* MgAu2In2 (space group Pmmn): DFT-r2SCAN crystallographic density D_x 10.15 g cm⁻³, formation energy with respect to competing phases 20 meV/atom, E_coh 3.07 eV atom⁻¹, DOS at the Fermi level 0.27 per eV per atom
* CuMnTeO6 (space group P42nm): DFT-r2SCAN crystallographic density D_x 6.11 g cm⁻³, formation energy with respect to competing phases 4 meV/atom, E_coh 4.22 eV atom⁻¹
* U2PN2 (space group P-3m1): DFT-r2SCAN crystallographic density D_x 10.76 g cm⁻³, formation energy with respect to competing phases -88 meV/atom, E_coh 6.38 eV atom⁻¹, DOS at the Fermi level 0.54 per eV per atom
* Li2W2O7 (space group P-1): r2SCAN+U crystallographic density D_x 6.03 g cm⁻³, formation energy with respect to competing phases -4 meV/atom